Simulation summary

GGA-PBEsol gives MgPtF6 [P-31c] a formation energy per atom of -2.18 eV per atom.
r2SCAN+D3(BJ) predicts that C7H5NO5 [No. 2] (+1.5% biaxial strain in the (001) plane, other dimensions held) has an electron effective mass m* of 3.71 m_0.